Calculated properties

formula	space group	functional	result
C₁₁H₁₅N₅O₃	No. 2	hybrid DFT (HSE06)	computed least direct gap 3.89 eV; computed band gap with spin-orbit coupling 3.89 eV
PtSbSe	No. 156	DFT (r2SCAN)	permittivity at 633 nm (ε1) 2.1; permittivity at 633 nm (ε2) 31
CaFeCoGe₂	No. 119	DFT (r2SCAN)	nearest neighbours (Co–Ge) 2.38 Å; nearest neighbours (Fe–Ge) 2.38 Å; nearest neighbours (Ca–Ge) 3.12 Å
botallackite (Cu₂(OH)₃Cl)	-	r2SCAN+U+rVV10	electrons per atom (filled shells, Cl 3p) 5.7; band centre from the valence band top (filled shells, Cl 3p) -1.69 eV
Pu₂Os₃Si	No. 166	DFT (r2SCAN)	nearest neighbours (Os–Si) 2.56 Å; nearest neighbours (Pu–Os) 2.98 Å
Ca₄GeBr₅	No. 12	r2SCAN+rVV10	net moment 0.02 μB/atom
V₇Os	No. 139	DFT (r2SCAN)	mean Bader basin volume (V) 12.0 Å³; mean Bader basin volume (Os) 22.2 Å³
NiPt₂S₄	No. 227	DFT (r2SCAN)	elastic constant (C11) 227 GPa; elastic constant (C12) 86.3 GPa; elastic constant (C44) 57.5 GPa
Ag₂SbBr₅	No. 8	r2SCAN+rVV10 shifted to the HSE06 gap	refractive index at long wavelengths 2.10; electronic permittivity 4.41; refractive index at 589 nm 2.20; birefringence at long wavelengths 0.123; birefringence at 589 nm 0.153; Abbe number 14
Bi2ZnCoO6	R3	r2SCAN+U	electron density of states mass 1.2 m_e; effective density of conduction states at 300 K 3.2e+19 per cm³; distance to the next conduction band of its spin 2.29 eV; hole mass 7.5 m_e; hole density of states mass 16 m_e; effective density of valence states at 300 K 1.5e+21 per cm³
Sc₂SnS	No. 160	DFT (r2SCAN)	energy of formation -1.35 eV/atom
RbCuFeBr5	P1	r2SCAN+U+rVV10	volume 29.9 Å³/atom
Ca2IrPdP2	Pmc21	DFT (r2SCAN)	interband ε2 (3 eV) 10; interband ε2 (5 eV) 5.9
Au₂InSb	No. 166	DFT (r2SCAN)	states at the Fermi level 0.44 per eV per atom
TiCrPt₆	No. 123	DFT (r2SCAN)	plasma frequency 3.91 eV; rms Fermi velocity 3.28 ×10⁵ m/s; resistivity times mean free path 12.3 ×10⁻¹⁶ Ω m²; lowest plasma frequency 3.66 eV; highest plasma frequency 4.03 eV; resistivity times mean free path along best axis 11.7 ×10⁻¹⁶ Ω m²
CsRbMgSn	Amm2	DFT (r2SCAN)	computed band gap 0.41 eV
C₁₅H₁₃ClNO₂PSe	No. 2	r2SCAN+rVV10	mean Bader charge (Cl) -0.30 e
Sc5Si3	I4/mcm	DFT (r2SCAN)	volume 19.6 Å³/atom
Ca₂NbPt₄Ge₃	No. 115	DFT (r2SCAN)	resistivity times mean free path along worst axis 28.3 ×10⁻¹⁶ Ω m²
Yb₂Cu(BO₃)₂	No. 12	DFT (r2SCAN)	nearest neighbours (B–O) 1.36 Å; nearest neighbours (Cu–O) 2.08 Å; nearest neighbours (Yb–O) 2.33 Å
Cu4Au5Al	P4/mmm	DFT (r2SCAN)	computed band gap 0.00 eV
CrIrPd₂	No. 123	DFT (r2SCAN)	states at the Fermi level per eV per atom of its element (Cr 3d) 0.99; states at the Fermi level per eV per atom of its element (Ir 5d) 1.50; states at the Fermi level per eV per atom of its element (Pd 4d) 0.71
Zr₂Ni₆Al	No. 164	DFT (r2SCAN)	electrons per atom (filled shells, Zr 4d) 3.1; band centre from the Fermi level (filled shells, Zr 4d) -2.71 eV; electrons per atom (filled shells, Ni 3d) 8.9; band centre from the Fermi level (filled shells, Ni 3d) -2.15 eV; electrons per atom (filled shells, Al 3p) 2.5; band centre from the Fermi level (filled shells, Al 3p) -3.58 eV
CrRh₈Pt₂	No. 12	DFT (r2SCAN)	magnetisation 0.017 T; spin polarisation at Fermi level 4 %